Calculated properties

According to RPBE//rev-vdW-DF2, CH2N* dissociating to CH2* + N* on Al/Cu-terminated η2-CuAl(001) (b < c < a) (remark: not checked against measurements) has an energy change of the surface reaction, each species adsorbed on its own of 0.25 eV.